Calculated properties

formula & symmetry & case & functional & remark & result \\
\hline
In$_4$Sr$_3$BaP$_4$ & I4mm & - & DFT (PBEsol) & - & density of states N(E) averaged over approximately E$_F$ ± 0.4 eV 0.302 states/eV per atom; G$_H$ 23.43 GPa; Young's modulus (Voigt–Reuss–Hill average) 58.36 GPa; ω$_{max}$(Γ) of the simulation cell 319.8 cm-1; enthalpy of mixing ΔH$_{mix}$ from the P4/nmm end members SrInP and BaInP 8.325 meV/atom; VRH Poisson's ratio 0.245 \\
HfZr2TaSe8 & C2/m & Cl substituting for Se (site 4 of 4), 1 in 16 & rVV10 & - & density of states N(E) averaged over approximately E$_F$ ± 0.4 eV 0.404 states/eV per atom \\
ScRh3B4 & P63/m & Y substituting for Sc, 1 in 4 & HISS & - & density of states N(E) averaged over approximately E$_F$ ± 0.4 eV 0.123 states/eV per atom \\
InBaAs & Pnma & substitutional P on the As site, x_P = 25% & OFR2 & - & density of states N(E) averaged over approximately E$_F$ ± 0.4 eV 0.214 states/eV per atom \\
Mg$_3$Ge$_2$ & P4/mbm & - & HSE06 hybrid DFT & - & density of states N(E) averaged over approximately E$_F$ ± 0.4 eV 0.222 states/eV per atom \\
Al$_5$Cu$_2$Ni$_2$Co & P4mm & substitutional Pb on the Al site (next to 6 Al, 4 Co and 4 Cu), 1 of 20 replaced & r2SCAN meta-GGA & - & density of states N(E) averaged over approximately E$_F$ ± 0.4 eV 0.302 states/eV per atom; degree of spin polarisation around E$_F$ -3.04 %; max. atomic spin moment m$_s$ 0.879 μ_B \\
Mo$_5$Ta$_4$ & I4/mmm & substitutional Nb on the Ta site, 1 of 12 replaced & OFR2 & - & density of states N(E) averaged over approximately E$_F$ ± 0.4 eV 0.688 states/eV per atom \\
Au$_5$Sb$_3$ & Pmm2 & - & optB88-vdW & doubtful & density of states N(E) averaged over approximately E$_F$ ± 0.4 eV 0.346 states/eV per atom \\
Hf$_4$CN & Cmmm & substitutional W on the Hf site (next to 2 C and 1 N), 1 of 16 replaced & r2SCAN meta-GGA & - & density of states N(E) averaged over approximately E$_F$ ± 0.4 eV 0.397 states/eV per atom \\
iron diindium tetraselenide & I$\bar{4}$2m & - & r²SCAN+rVV10 & - & density of states N(E) averaged over approximately E$_F$ ± 0.4 eV 0.126 states/eV per atom; degree of spin polarisation around E$_F$ -98.51 %; max. atomic spin moment m$_s$ 3.436 μ_B \\
Y6ZnTe3S2 & C2/m & P substituting for S, 1 in 6 & HSE06 hybrid DFT & - & density of states N(E) averaged over approximately E$_F$ ± 0.4 eV 0.318 states/eV per atom \\
Ga$_3$Zn$_8$Sr$_3$ & C2/m & neutral missing Ga atom (4-fold site), 28-atom supercell & r2SCAN meta-GGA & - & density of states N(E) averaged over approximately E$_F$ ± 0.4 eV 0.406 states/eV per atom \\
Ga$_3$AgBa$_2$ & Fmmm & substitutional Hf on the Ba site (next to 2 Ag and 10 Ga), 1 of 8 replaced & HSE06 hybrid DFT & - & density of states N(E) averaged over approximately E$_F$ ± 0.4 eV 0.402 states/eV per atom \\
Ru$_2$SnHfBa$_4$O$_{12}$ & R$\bar{3}$m & - & r2SCAN meta-GGA & - & density of states N(E) averaged over approximately E$_F$ ± 0.4 eV 0.180 states/eV per atom; degree of spin polarisation around E$_F$ -96.45 %; max. atomic spin moment m$_s$ 1.447 μ_B; enthalpy of mixing ΔH$_{mix}$ from the R$\bar{3}$m end members Ba$_4$HfRu$_3$O$_{12}$ and Ba$_4$HfSn$_3$O$_{12}$ 43.02 meV/atom \\
Cd$_2$RbCsSbAs & P1 & - & DFT (PBEsol) & - & density of states N(E) averaged over approximately E$_F$ ± 0.4 eV 0.092 states/eV per atom \\
Cu$_4$Ag$_2$O$_7$F & C2 & large pair separation & mBEEF & - & density of states N(E) averaged over approximately E$_F$ ± 0.4 eV 0.431 states/eV per atom \\